Simulation summary

HSE06 hybrid DFT run on Hf3Zr3CoSb2 (space group P-62m), point defect V_Sb^{0}, vs. pure elements, 27 atoms/cell (remark: doubtful: it includes the strain energy of another functional's geometry) finished: defect formation enthalpy ΔHf = 4.68 eV
DFT (PBEsol) run on monoclinic Y2O3, (001) facet, thickness t = 22.5 Å finished: E_surf = 2.33 J m-2; vs experiment: Y2O3 (monoclinic, C2/m): mean surface energy 2.78 J/m² (surface enthalpy)